Computed values

When the point defect Al_Si (next to 2 Ge, 3 Si, 2 V and 3 W) in VW2Ge3Si3 (Cm, No. 8) (sublattice concentration 1/9) is calculated with GGA-PBEsol, the ΔE_sub is 0.33 eV.
We ran GGA-PBEsol on Te substituting for Sb (next to 3 Al and 1 Ga) in Ga2AlAsSb2 (P3m1) (1 in 8) (remark: doubtful) and found that its ΔE_sub is 0.04 eV.
When In substituting for Mg in Mg8SiGe3 (Pm-3m) (1 in 16) is calculated with vdW-DF-cx (remark: doubtful: it includes the strain energy of another functional's geometry), the ΔE_sub is 0.90 eV.
When the point defect Bi_Ge in ordered Ge1.5Si1.5N4 (P-6, No. 174) (sublattice concentration 1/6) is calculated with GGA-PBEsol, the ΔE_sub is 5.09 eV.
We ran SevenNet-0 (machine-learned potential) on the point defect N_O (next to 1 Cd and 3 Ga) in ordered CdIn0.5Ga1.5O4 (R-3m, No. 166) (sublattice concentration 1/16) and found that its ΔE_sub is 4.40 eV.
When the point defect Au_Ni in Co3NiSi4 (R3, No. 146) (sublattice concentration 1/4) is calculated with MACE-MPA-0 (machine-learned potential), the ΔE_sub is 2.81 eV.
When the point defect Pt_Au in fluorite-type AuIn2 (sublattice concentration 1/8) is calculated with MACE-MPA-0 (machine-learned potential), the ΔE_sub is -0.79 eV.
We ran optB88-vdW on Cd substituting for Ag in rock-salt AgCl (Fm-3m) (1 in 16) (remark: doubtful: it includes the strain energy of another functional's geometry) and found that its ΔE_sub is -0.01 eV.
When Sn substituting for In in InAlN2 (R3m) (1 in 7) is calculated with PBEsol+D3(BJ) (remark: doubtful: it includes the strain energy of another functional's geometry), the ΔE_sub is 0.57 eV.
We ran GGA-PBE on the point defect Br_Te (site 2 of 2) in ordered MgS0.75Te0.25 (Pm, No. 6) (sublattice concentration 1/4) (remark: doubtful: it includes the strain energy of another functional's geometry) and found that its ΔE_sub is 0.52 eV.
When the point defect As_Ge in ordered RuGe0.25Si0.75 (R3, No. 146) (sublattice concentration 1/4) is calculated with r²SCAN, the ΔE_sub is 0.54 eV.
We ran GGA-PBE on H substituting for N in Hf4CN3 (Pm-3m) (1 in 12) and found that its ΔE_sub is 3.31 eV.